First-principles data

TiSnHf₂O₈ (#35) / DFT-PBEsol (remark: doubtful: two programs disagree under PBEsol) / total (electronic + ionic) dielectric constant 42.0
TiSi₃C₄ (#160) / DFT (LDA) (remark: doubtful: it includes the strain energy of another functional's geometry) / formation energy from the elements -0.16 eV/atom